First-principles data

We ran DFT (PBEsol) on Au on W's site at the 1/2⟨111⟩ screw dislocation in W [Im-3m] (Burgers vector 1/2⟨111⟩, line along ⟨111⟩, one defect per 8.2 Å of line) and found that its bulk value of the shortest Au bond length is 2.77 Å and its Löwdin atomic charge on Au (bulk) is 0.66 e.